We ran r2SCAN on r2SCAN+rVV10 geometries on a Ti atom (in Cl3Ti; bonded to 3 Cl, and to 2 O of the surface) of the adsorbed product of the step TiCl4 → TiCl3* + Cl* on W(110) surface with a 1/2 ML (2×1) oxygen overlayer in threefold sites (adsorbate coverage of 0.88 per nm²) (remark: the product may have lower forms) and found that its Bader charge of Ti (ground state) is 1.92 e, its Bader charge of Ti (with the core hole, counting its charge) is 1.55 e and its adsorbate's gain of Bader electrons with the core hole (which overstates the charge transfer) is 1.24. When a surface Ti atom (bonded to 5 O, and to N of the adsorbate; 1.6 Å below the adsorbate-free surface's top heavy atom) beside intact adsorbed benzotriazole on OH-terminated anatase TiO<sub>2</sub>(001) (4.7 terminal OH nm⁻²) (adsorbate coverage of 0.78 per nm²) is calculated with r2SCAN on r2SCAN+rVV10 geometries (remark: the real surface's full reconstruction is left out), the Bader charge of Ti (ground state) is 2.32 e and the Bader charge of Ti (with the core hole, counting its charge) is 2.11 e. We ran r2SCAN on r2SCAN+rVV10 geometries on a surface Ti atom (bonded to H and 5 N; 0.1 Å above the adsorbate-free surface's top heavy atom) beside the adsorbed product of the step SiH4 → SiH3* + H* on clean TiN(100) (adsorbate coverage of 0.86 per nm²) (remark: the program warned about the relaxation's electronic state; the product may have lower forms) and found that its Bader charge of Ti (ground state) is 1.89 e and its Bader charge of Ti (with the core hole, counting its charge) is 1.50 e. When titanium interstitial in amorphous HfAl<sub>2</sub>O<sub>5</sub> (charge state +4, averaged over cells) is calculated with DFT-r2SCAN (remark: a learned potential made the glass), the Bader charge of Ti (at the transition state of migration) is 2.28 e, the net spin moment (at the transition state of migration) is 0.0 μB, the distance from Ti to its nearest atom (at the transition state of migration) is 1.77 Å and the strain energy of the glass (at the transition state of migration) is 11.04 eV. When a defect pair of silicon-site magnesium and silicon-site titanium in β-silicon nitride (space group P6<sub>3</sub>/m, No. 176) (charge -2, atom: Ti with 4 N at 1.77 to 1.92 Å, part of the defect) is calculated with DFT-r2SCAN, the Bader charge of Ti (ground state) is 2.01 e. We ran r2SCAN on r2SCAN+rVV10 geometries on a Ti atom (in I3Ti; bonded to 3 I, and to 2 O of the surface) of reacted TiI4 (split into I3Ti (on O and Zr) and I (on Zr)) on bare monoclinic ZrO2(-111) (coverage 0.75 per nm²) (remark: other products may be lower; less sure, as electrons probably drifted into a level that the hole pulls down) and found that its Bader charge of Ti (with the core hole, counting its charge) is 1.65 e and its adsorbate's gain of Bader electrons with the core hole (which overstates the charge transfer) is 0.56. When a Ti atom (bonded to 4 N, and to Ge of the surface) of intact adsorbed Ti(NMe2)4 on adsorbate-free Ge(100) with buckled Ge-Ge dimers in a p(2×2) arrangement (adsorbate coverage of 0.78 per nm²) is calculated with r2SCAN on r2SCAN+rVV10 geometries (remark: less sure, as electrons probably drifted into a level that the hole pulls down), the Bader charge of Ti (with the core hole, counting its charge) is 1.59 e and the adsorbate's gain of Bader electrons with the core hole (which overstates the charge transfer) is 0.76. We ran DFT-r2SCAN on an interstitial Ti atom in amorphous hydrogenated silicon carbonitride, a-SiCN:H, containing 39 at.% H (in the +2 charge state, mean over the most stable site of each cell) (remark: the glass is a bond-switching model) and found that its Bader charge of Ti is 1.75 e and its net spin moment is 1 μB. We ran DFT-r2SCAN on a Ti atom (bonded to 6 N at 2.08 to 2.37 Å; bonded to the added N; in the electrode's outer plane) at N on O's site (2.4 Å into the amorphous HfO2 from the electrode's outer plane) in a stack of amorphous HfO2 between TiN(001) electrodes (remark: one small model of the interface; the stack has a lower, rebuilt form; includes a wider rearrangement of the stack) and found that its Bader charge of Ti (ground state) is 1.82 e. When a defect pair of hafnium-site aluminum and hafnium-site titanium in HZO (HfZrO<sub>4</sub>) (space group Pc, No. 7) (polar orthorhombic phase, Hf and Zr in alternate (001) planes, charge -1, atom: Ti with 7 O at 1.88 to 2.60 Å, part of the defect) is calculated with DFT-r2SCAN, the Bader charge of Ti (ground state) is 2.32 e.